First-principles data

compound  space group  system  method  initial shear modulus [GPa]
dinickel silicide  Pnma  Co2Si prototype, b < a < c setting, pure shear stress on (010) along [100], other strains free to relax  r2SCAN  84
beryllium oxide  P63mc  hexagonal wurtzite, shear plane (0001), shear direction [2-1-10], cell otherwise free to deform  r2SCAN  147